* Tl3SbO7 in #63: r²SCAN reflectance (450 nm) 19 %, reflectance (550 nm) 20 %, reflectance (633 nm) 20 %, reflectance (650 nm) 20 %
* Cu3Au3Zn in P63/m: r²SCAN calculated band gap with spin-orbit coupling 0.00 eV
* Y2MnSi2 in #12: r²SCAN resistivity times mean free path along worst axis 330 ×10⁻¹⁶ Ω m²
* Na2Ce3Br8 in #1: HSE06 calculated band gap 0.72 eV
* Ba2PtBi6 in P-3m1: r2SCAN+rVV10 resistivity times mean free path along worst axis 29.0 ×10⁻¹⁶ Ω m²
* BaSrGe3 in Cmcm: r²SCAN interband ε2 (3 eV) 12, interband ε2 (5 eV) 6.1
* Ba8InGe2 in #12: r²SCAN electrons per atom (filled shells, Ge 4s) 1.8, band centre from the Fermi level (filled shells, Ge 4s) -7.60 eV, electrons per atom (filled shells, Ge 4p) 4.3, band centre from the Fermi level (filled shells, Ge 4p) -1.44 eV
* C14H24Ag2F4O4S4 in #2: HSE06 calculated least direct gap 4.94 eV, calculated band gap with spin-orbit coupling 4.84 eV
* YZrTe3 in #12: r2SCAN+rVV10 unscreened plasma energy of free electrons 2.87 eV, least unscreened plasma energy over polarisations 2.12 eV, lowest plasmon 16.42 eV, sunlight absorbed by an opaque piece 64 %, daylight through a 10 nm film 40 %, width of hyperbolic range 0.00 eV
* Y3Pt4Zn2 in C2/m: r²SCAN states at the Fermi level 0.53 per eV per atom
* Zr4MoRu3 in #123: r²SCAN states at the Fermi level 0.53 per eV per atom
* Sc3Ni4 in #148: r²SCAN interband ε2 (3 eV) 14, interband ε2 (5 eV) 8.0
* alpha-Mg2GeO4: r2SCAN shifted to the HSE06 gap refractive index at long wavelengths 1.71, electronic permittivity 2.91, refractive index at 589 nm 1.73, birefringence at long wavelengths 0.066, birefringence at 589 nm 0.069, Abbe number 55; vs lab value: refractive index = 1.717 (olivine, at 589 nm, middle principal value)
* Mg6PdAu in #139: r²SCAN elastic constant (C11) 122 GPa, elastic constant (C12) 17.4 GPa, elastic constant (C13) 49.7 GPa, elastic constant (C33) 53.5 GPa, elastic constant (C44) 58.4 GPa, elastic constant (C66) 16.7 GPa
* KCaHoBr6 in #163: r2SCAN+rVV10 electrons per atom (filled shells, K 3p) 6.0, band centre from the valence band top (filled shells, K 3p) -11.58 eV, electrons per atom (filled shells, Ho 5d) 1.7, electrons per atom (filled shells, Br 4p) 5.6, band centre from the valence band top (filled shells, Br 4p) -1.04 eV
* V6SnAs in #200: r²SCAN permittivity at 633 nm (ε1) -3.5, permittivity at 633 nm (ε2) 33